Calculated properties

LaIr4In6 in I-42m was studied in DFT-r2SCAN, where its reflectance dip wavelength equals 430 nm and its R_min at the reflectivity dip equals 39 %. Within r2SCAN+rVV10, Sc4PI5 in C2/m, No. 12 is found to have a reflectance dip wavelength of 450 nm and a R_min at the reflectivity dip of 11 %. Within DFT-r2SCAN, Ba2ZnGa4Si3 in P-4m2, No. 115 is found to have a reflectance dip wavelength of 410 nm and a R_min at the reflectivity dip of 56 %. Within DFT-r2SCAN, LiSrGa in I4/mmm, No. 139 is found to have a reflectance dip wavelength of 560 nm and a R_min at the reflectivity dip of 52 %. Within DFT-r2SCAN, Sr6RhPt2 in P-31m is found to have a reflectance dip wavelength of 420 nm and a R_min at the reflectivity dip of 33 %. Within DFT-r2SCAN, URh2Ge2 in I4/mmm is found to have a reflectance dip wavelength of 500 nm and a R_min at the reflectivity dip of 42 %. Within DFT-r2SCAN, Ti6Sb2P in P-62m, No. 189 is found to have a reflectance dip wavelength of 410 nm and a R_min at the reflectivity dip of 44 %. HfNbN in P4/nmm, No. 129 was studied in DFT-r2SCAN, where its reflectance dip wavelength equals 450 nm and its R_min at the reflectivity dip equals 32 %. MgRuBi in P4/nmm, No. 129 was studied in DFT-r2SCAN, where its reflectance dip wavelength equals 430 nm and its R_min at the reflectivity dip equals 36 %. ScMgNiPt in F-43m, No. 216 was studied in DFT-r2SCAN, where its reflectance dip wavelength equals 460 nm and its R_min at the reflectivity dip equals 36 %. Gd3In in Pm-3m, No. 221 was studied in DFT-r2SCAN, where its reflectance dip wavelength equals 390 nm and its R_min at the reflectivity dip equals 39 %. Within DFT-r2SCAN, Y2NbPt4Ge3 in P-4m2, No. 115 is found to have a reflectance dip wavelength of 700 nm and a R_min at the reflectivity dip of 43 %. Within DFT-r2SCAN, ZrIr3 in P6_3/mmc, No. 194 is found to have a reflectance dip wavelength of 500 nm and a R_min at the reflectivity dip of 50 %. BaCaRh2Si2 in P4mm was studied in r2SCAN+rVV10, where its reflectance dip wavelength equals 430 nm and its R_min at the reflectivity dip equals 33 %. heazlewoodite-type Ni3Se2 was studied in DFT-r2SCAN, where its reflectance dip wavelength equals 440 nm and its R_min at the reflectivity dip equals 50 %. Ti2WGa2 in P4/mbm, No. 127 was studied in DFT-r2SCAN, where its reflectance dip wavelength equals 620 nm and its R_min at the reflectivity dip equals 47 %. Rh2VAl in I4/mmm, No. 139 was studied in DFT-r2SCAN, where its reflectance dip wavelength equals 740 nm and its R_min at the reflectivity dip equals 51 %. Rh5Ga2Si in Pbam, No. 55 was studied in DFT-r2SCAN, where its reflectance dip wavelength equals 670 nm and its R_min at the reflectivity dip equals 59 %. ZrNb2C3 in Immm, No. 71 was studied in DFT-r2SCAN, where its reflectance dip wavelength equals 520 nm and its R_min at the reflectivity dip equals 30 %. TiAuGa2 in P4/mmm, No. 123 was studied in DFT-r2SCAN, where its reflectance dip wavelength equals 390 nm and its R_min at the reflectivity dip equals 43 %. BaScB12 in Fm-3m, No. 225 was studied in DFT-r2SCAN, where its reflectance dip wavelength equals 410 nm and its R_min at the reflectivity dip equals 26 %. SrMgAu4Sn2 in R-3m, No. 166 was studied in DFT-r2SCAN, where its reflectance dip wavelength equals 420 nm and its R_min at the reflectivity dip equals 59 %. Y5SnSe4 in I4/m, No. 87 was studied in r2SCAN+rVV10, where its reflectance dip wavelength equals 720 nm and its R_min at the reflectivity dip equals 18 %. Within DFT-r2SCAN, Ca3Al11 in Immm, No. 71 is found to have a reflectance dip wavelength of 670 nm and a R_min at the reflectivity dip of 61 %. Within DFT-r2SCAN, ZrTa2C3 in Immm, No. 71 is found to have a reflectance dip wavelength of 490 nm and a R_min at the reflectivity dip of 25 %. BaSr3Nb4O12 in P4/mmm, No. 123 was studied in DFT-r2SCAN, where its reflectance dip wavelength equals 510 nm and its R_min at the reflectivity dip equals 0.0 %. TiNbMn in Imma, No. 74 was studied in DFT-r2SCAN, where its reflectance dip wavelength equals 440 nm and its R_min at the reflectivity dip equals 53 %. PtZnSb in F-43m, No. 216 was studied in DFT-r2SCAN, where its reflectance dip wavelength equals 560 nm and its R_min at the reflectivity dip equals 40 %. VRuAg2 in P4/nmm, No. 129 was studied in DFT-r2SCAN, where its reflectance dip wavelength equals 400 nm and its R_min at the reflectivity dip equals 57 %. CaBi2 in Cmcm was studied in r2SCAN+rVV10, where its reflectance dip wavelength equals 500 nm and its R_min at the reflectivity dip equals 52 %. Within DFT-r2SCAN, MgRuPdSn in F-43m is found to have a reflectance dip wavelength of 480 nm and a R_min at the reflectivity dip of 36 %. Within DFT-r2SCAN, Hf2PdPt3 in Pmc2_1, No. 26 is found to have a reflectance dip wavelength of 460 nm and a R_min at the reflectivity dip of 43 %.